An atomically thin sheet of rhombohedral ordered Sn$_{0.25}$Ge$_{0.75}$I$_{2}$ [R$\bar{3}$m] (1 ML) was studied in rVV10, where its conduction band minimum below the vacuum level equals 4.02 eV.